Formula & System & Functional & Remark & Core-level O 1s binding-energy shift (relative to its element's mean in the defect-free film) [eV] \\
\hline
amorphous In-Zn oxide (In:Zn = 1:5) & O atom (neighbours Zn at 1.93 Å (which has 3 O), Zn at 1.94 Å (4 O), Zn at 2.01 Å (4 O), Zn at 2.13 Å (4 O); 1.95 Å from the defect) at an O vacancy (charge +2; the missing O was bonded to 4 Zn; nearest metals Zn at 2.1 Å, Zn at 2.4 Å, Zn at 2.5 Å, Zn at 3.1 Å and Zn at 3.2 Å) & r2SCAN ΔSCF & not checked against measurements; a learned potential made the glass; includes a lasting rearrangement of the glass; without the cell's charged background, about 0.2 eV higher per unit of positive charge & 0.87 \\